aluminum-doped tetragonal Hf0.5Zr0.5O2 (space group P42/nmc) with Al on 12.5% of its cation sites and compensating vacancies on 3.12% of its O sites, in-plane lattice fixed to the polar phase's (111) plane at -2% biaxial strain, most stable orientation of this phase, one Hf14Zr14Al4O62 special quasirandom structure
functional: r²SCAN+rVV10
remark: this method missed its lab check; the monoclinic phase is strongly distorted; the tetragonal cell is distorted, and is tetragonal only on average
energy difference ΔE w.r.t. the monoclinic (m) film: -48.5 meV per formula unit

polar orthorhombic (Pca21) Hf0.5Zr0.5O2 with La on 12.5% of the cation sites and compensating vacancies on 3.12% of the O sites, clamped to the polar phase's (001) plane at -2% biaxial strain, in its own lowest orientation, one quasi-random Hf14Zr14La4O62 cell
functional: r²SCAN+rVV10
remark: not checked against measurements
energy difference ΔE w.r.t. the monoclinic (m) film: -37.9 meV per formula unit

tetragonal (P42/nmc) ZrO2 with Sc on 12.5% of the cation sites and compensating vacancies on 3.12% of the O sites, clamped to the polar phase's (111) plane at +2% biaxial strain, in its own lowest orientation, one quasi-random Zr28Sc4O62 cell
functional: r²SCAN
remark: the same calculation in r2SCAN+rVV10 missed its lab check; the tetragonal cell is distorted, and is tetragonal only on average
energy difference ΔE w.r.t. the monoclinic (m) film: -21.6 meV per formula unit